Simulation summary

With vdW-DF3-opt2, we obtain for Rb4PtAs2 in R-3m (at 1.5 GPa) a calculated bandgap energy of 0.00 eV. With HISS, we obtain for Hf2Zr2CrN5 in Immm, #71 (ferromagnetic) a calculated bandgap energy of 0.00 eV. With rMS-RPBEl, we obtain for Hf3TiFe2 in Amm2 a calculated bandgap energy of 0.00 eV. Calculations on CuAuNiSn2 in P3m1, #156 (at the lattice parameters of CuAuAgSn2) with HSE06 yield a calculated bandgap energy of 0.00 eV. Calculations on CaIn2O4 in Fd-3m with HSE06 yield a calculated bandgap energy of 3.58 eV. Measurements on CaIn2O4 (Pnma) find a band gap of 3.2 eV (powder, approximate, RuO2-loaded photocatalyst). Calculations on ScB3N4 in P-43m, #215 (P-42m site ordering) with B3PW91 (remark: doubtful: a label or description may not fit the structure that was computed) yield a calculated bandgap energy of 4.60 eV. Calculations on BaRu3Ni2 in P6/mmm, #191 with PBEsol yield a calculated bandgap energy of 0.00 eV. With evGW@r2SCAN, we obtain for orthorhombic-I ZrO2 in Pbca (+4.5% shear strain between [010] and [001]) a calculated bandgap energy of 5.65 eV. In experiments on unstrained ZrO2 (phase not stated), the band gap is 5.8 eV (indirect).